Computed values

rev-vdW-DF2 run on reaction Mo(N(CH3)2)2* + H* → Mo(N(CH3)2)* + HN(CH3)2* on Mo(321) (remark: this method puts whole depositions too far uphill) finished: ΔE_rxn (species adsorbed separately) = 0.79 eV
RPBE//rev-vdW-DF2 run on CCHCHCHCO(ads) → CCHCHCHC(ads) + O(ads) on Rh(111) at an O precoverage of 7.9 nm⁻², 1.01 nm² cell (remark: not checked against measurements; the layer rearranges into a higher form than its reference, and a lower one may exist; the search may have missed a lower arrangement of the layer) finished: ΔE_rxn (species adsorbed separately) = 0.63 eV
rev-vdW-DF2//r²SCAN+rVV10 run on bare (100) face of TiN, reaction HCOOH → CHO2* + H* (by C-H scission, on the surface's metal atoms), 1.16 nm² cell (remark: not checked against measurements) finished: reaction energy to the adsorbed products relative to the separated reactants (annealed surface) = -0.32 eV
optB88-vdW//rev-vdW-DF2 run on CHC(O)O* → CO2* + CH* on Ru(10-11) (remark: not checked against measurements) finished: ΔE_rxn (species adsorbed separately) = -0.84 eV
rev-vdW-DF2 run on the reaction Sc(acac)* + H* → Sc* + Hacac* on Sc/Si-terminated ScSi(010) (axes c < a < b), Hacac: acetylacetone (enol), acac: acetylacetonate (remark: this method puts whole depositions too far uphill; the program warned about an electronic state) finished: ΔE_rxn (species adsorbed separately) = 2.99 eV
HSE06-D3(BJ)//r²SCAN+rVV10 run on a-MoO3 with 4.1 OH/nm² (Mo native oxide model), reaction O-H* + Hf(NO3)4 → O-Hf(NO3)3* + HNO3, 1.46 nm² cell (remark: not checked against measurements; a structure isn't fully relaxed; one patch of a glass that a learned potential made) finished: reaction energy between isolated reactants and isolated products = -0.61 eV
RPBE//r²SCAN+rVV10 run on clean Si(001)-(2×1) apart from the reaction site, reaction SnH2* → SnH* + H* (decomposition of an adsorbed fragment; the group's H moves to a surface Si atom that is two bonds from its site) bridging the two atoms of one dimer (Si and Si), 2.36 nm² cell (remark: not checked against measurements; the path was followed in a higher electronic state) finished: reaction energy = -0.57 eV
RPBE//rev-vdW-DF2 run on Al(C2H5)Cl* → AlCl* + C2H5* on Al/Ni-terminated NiAl(110) (remark: this method puts whole depositions too far uphill) finished: ΔE_rxn (species adsorbed separately) = 0.55 eV